Computed values

Q: What does r2SCAN meta-GGA give for a (100)-oriented surface of RbCuHfTe3 (space group P21/m)?
A: The ionization potential is 4.14 eV.

Task: estimate the r2SCAN+rVV10 result for a (001)-oriented surface of Ca4CoNi2C5 (space group C2/m).
Answer: ionization potential 2.11 eV